DFT results

With DFT (r2SCAN), we obtain for LiSr₂Pt₂Al in Ibam, orthorhombic a volume-normalised absorption cross-section of a small spherical particle in water over 400–700 nm of 27 μm²/μm³ and a volume-normalised absorption cross-section of a small spherical particle in water over 700–1350 nm of 5.1 μm²/μm³.
Calculations on Zr₄ZnSn in P4/mcc, tetragonal with DFT (r2SCAN) yield a volume-normalised absorption cross-section of a small spherical particle in water over 400–700 nm of 17 μm²/μm³ and a volume-normalised absorption cross-section of a small spherical particle in water over 700–1350 nm of 6.2 μm²/μm³.
With r2SCAN+rVV10, we obtain for TaNi₂Te₂ in Pnma, orthorhombic a volume-normalised absorption cross-section of a small spherical particle in water over 400–700 nm of 11 μm²/μm³ and a volume-normalised absorption cross-section of a small spherical particle in water over 700–1350 nm of 3.4 μm²/μm³.
With DFT (r2SCAN), we obtain for Rh2IrSn4 in C2/m a volume-normalised absorption cross-section of a small spherical particle in water over 400–700 nm of 14 μm²/μm³ and a volume-normalised absorption cross-section of a small spherical particle in water over 700–1350 nm of 5.6 μm²/μm³.